Computed values

When Ni₂W₃N (P4₁32) (r2SCAN-relaxed structure) is calculated with LAK + Boltzmann transport with a constant mean free path (remark: the same calculation in r2SCAN missed its lab check), the nH(295 K) from the magnitude of the mean Hall coefficient is 1.93 ×10²² cm⁻³ and the 295 K Hall mobility per nm of MFP is 0.807 cm²/(V s).
We ran HSE06 on Taᵢ in Si (charge +2, spin 3/2, about Td symmetry, nucleus: Ta with 10 Si at 2.49 to 2.79 Å, part of the defect and with the most spin) (remark: sensitive to the k-mesh) and found that its Voronoi atomic spin population ρ is 1.140 electrons, its l = 0 projected spin population in the atom's PAW sphere is 0.166 electrons, its l = 1 component of the spin population in the atom's PAW sphere is 0.001 electrons, its d contribution to the site's PAW-sphere spin magnetisation is 0.936 electrons and its atomic f spin population ρf (PAW sphere) is -0.001 electrons.
We ran ωB97M-V//ωB97X-D3(BJ) on the gas-phase fragmentation of the ScH anion to H⁻ and neutral Sc (remark: not checked against measurements) and found that its energy of dissociation at 0 K is 2.15 eV.
We ran r²SCAN-D4//ωB97X-D3(BJ) on the gas-phase ion-pair formation e⁻ + GeMe3(OtBu) → GeMe3⁺ + OtBu⁻ + e⁻ (remark: not checked against measurements) and found that its Eth (thermochemical, 0 K) is 8.42 eV.
When Y-doped anatase TiO₂ with 2 Y substituting for Ti and 1 oxygen vacancy per 12 formula units (minimum-energy configuration among those examined, at zero applied stress) is calculated with PBEsol (remark: the same calculation in r2SCAN+rVV10 missed its lab check; the rutile cell can't hold a distortion that may lower it; these methods wrongly put other TiO2 phases below rutile), the ΔE vs. rutile is -65.4 meV per formula unit.
We ran r2SCAN on ZnO:Sb (P63mc, [Sb] = 1.2×10²¹ cm⁻³, 2.78% of Zn sites) (neutral dopants in a periodic supercell, lattice constants fixed at the undoped r2SCAN values, 3m site symmetry, without SOC) (remark: not checked against measurements; another form is close in energy, and other methods may prefer it) and found that its εF − εc for rigid undoped-host bands at matched electron concentration is 1.216 eV and its density of states at the Fermi energy for a rigid-band model of the pristine host with equal electron density is 2e+21 per eV per cm³.
We ran r2SCAN on an O atom (bonded to 4 Zn; 3.42 Å from the defect) at an O vacancy (charge 0; the missing O was bonded to 1 In, 1 Ga and 2 Zn; nearest metals Ga at 1.5 Å, Zn at 1.8 Å, In at 2.3 Å, Zn at 2.6 Å and Ga at 3.4 Å) in amorphous InGaZnO4 (cooled at 270 K/ps) (remark: such values missed their lab check; a learned potential made the glass; the structure isn't a minimum in HSE06; includes a lasting rearrangement of the glass) and found that its ¹⁷O QCC (C_Q) is -1.93 MHz and its quadrupolar asymmetry is 0.60.
We ran r²SCAN with HSE06 band edges on Cuᵢ in cubic BN (each chemical potential set to the energy per atom of the pure element) (remark: a lower state may be missing; not checked against measurements) and found that its energy of defect formation with the Fermi level at the gap centre is 13.43 eV and its q minimizing the formation energy E_f(q) at EF = Eg/2 above the VBM is 1 e.